trigonal Mo₄W₅ (P3̄m1), +3% shear strain between [1-100] and [0001]; EAM (force field) (remark: without LO-TO splitting); highest Γ-point phonon frequency: 257 1/cm
orthorhombic TiWPtAl₃ (Amm2), -1% uniaxial strain along [010]; HISS; theoretical energy gap: 0.00 eV
beta-carborundum, +4.5% biaxial strain in the (111) plane; hybrid DFT (HSE06); theoretical energy gap: 1.99 eV; vs observed: unstrained SiC (3C, F-43m): band gap 2.39 eV
hexagonal HfVN₂ (P6̄); PET-MAD-S 1.6 (machine-learned potential); single-crystal elastic constant C44: 130.6 GPa; VRH Poisson's ratio: 0.227; polycrystalline P-wave velocity: 6.971 km/s; transverse sound velocity vt of the polycrystalline aggregate: 4.141 km/s; elastic Debye temperature θD: 629.2 K
rhombohedral InAlS₃ (R3m), +2.25% biaxial strain in the (0001) plane, other dimensions held; DFT-LDA; theoretical direct gap Eg,dir: 1.593 eV
rhombohedral PbCd₅Te₆ (R3); PET-OMAD-S (machine-learned potential); formation enthalpy: -0.32 eV atom⁻¹
monoclinic Mo₃TeS₂Se₃ (Cm); rev-vdW-DF2 (remark: doubtful: it includes the strain energy of another functional's geometry); E_mix (ref. MoSSe and MoTeSe, both Cm): 1.013 meV atom⁻¹
tetragonal V₃Mo (P4/mmm); DFT (PBEsol); average volume per atom: 13.5 Å³ per atom
AgCdSbO4 (I-4); DFT (PBEsol) (remark: without LO-TO splitting); highest Γ-point phonon frequency: 682 1/cm
ZrPt3B (Pm-3m); hybrid DFT (HSE06) (remark: doubtful: the cell is unstable against strain in DFT); single-crystal elastic constant C11: 315.2 GPa; single-crystal elastic constant C12: 174.2 GPa; single-crystal elastic constant C44: -56.34 GPa
tetragonal In₂Ga₂AlAs₅ (I4̄m2); MS1; average volume per atom: 25.3 Å³ per atom
cubic Ba₃ZnO (Pm3̄m), on the lattice of Ca3ZnO; hybrid DFT (HSE06); near-Fermi-level density of states (DOS, window half-width ≈ 0.2 eV): 0.850 states/eV per atom
L12 Pd₃Ag, -2.25% biaxial strain in the (001) plane, other dimensions held; LAK; near-Fermi-level density of states (DOS, window half-width ≈ 0.2 eV): 0.916 states/eV per atom
rhombohedral Ba₂MgCu (R3m); DFT (PBEsol); average volume per atom: 39.1 Å³ per atom
Ag3NbSe2Te2 (Cmm2); DFT (r2SCAN) (remark: doubtful); CBM effective mass: 1.06 m₀
tetragonal Ga₄Al₂N₃As₃ (P4̄m2); TASK; near-Fermi-level density of states (DOS, window half-width ≈ 0.4 eV): 0.091 states/eV per atom
tetragonal Sr₂ZrTiN₄ (P4mm); DFT (r2SCAN); formation enthalpy: -1.58 eV atom⁻¹
tetragonal PdNiGe (P4/nmm), +0.75% biaxial strain in the (110) plane; DFT (r2SCAN); lowest zone-center optical phonon frequency (negative if imaginary): 95.65 1/cm
tetragonal Au₂In (I4/mcm); DFT (PBEsol); ρ0λ within the basal plane: 14.32 10⁻¹⁶ Ω m²; ρλ along the c-axis: 10.34 10⁻¹⁶ Ω m²; VRH Poisson's ratio: 0.362; polycrystalline P-wave velocity: 3.280 km/s; transverse sound velocity vt of the polycrystalline aggregate: 1.525 km/s; elastic Debye temperature θD: 187.2 K
trigonal MgTlBiCl₆ (P312); DFT (r2SCAN) (remark: without LO-TO splitting); highest Γ-point phonon frequency: 269 1/cm
L12 TaRh3 (Pm-3m), -1.2% uniaxial strain along [110]; DFT (r2SCAN) (remark: without LO-TO splitting); highest Γ-point phonon frequency: 240 1/cm
monoclinic MgZn₂C₃N₆ (C2/m); DFT (r2SCAN); hole effective mass (harmonic mean over directions): 0.864 m₀; E_mix (ref. MgCN₂ and ZnCN₂, both R3̄m): 0.612 meV atom⁻¹
tetragonal AgAlSnS₄ (I4̄); DFT (PBEsol); single-crystal elastic constant C33: 49.67 GPa; single-crystal elastic constant C44: 25.56 GPa; VRH Poisson's ratio: 0.287; polycrystalline P-wave velocity: 3.827 km/s; transverse sound velocity vt of the polycrystalline aggregate: 2.090 km/s; elastic Debye temperature θD: 243.4 K
Al6As5Sb (P3m1), -1.5% biaxial strain in the (0001) plane; PET-OMat-S+D3(BJ) (machine-learned potential); average volume per atom: 23.2 Å³ per atom